Formula, Case, Method, Dipole moment [D], HOMO energy [eV], Theoretical HOMO-LUMO gap [eV], Zero-point energy [kJ/mol], Standard entropy at 298 K [J/(mol K)], Harmonic wavenumber of the strongest infrared band [cm-1]
gaseous ZrCl3(acac), acac: acetylacetonato, PBE0-D3(BJ), 7.89, -8.01, 5.31, 306.0, 512, 1645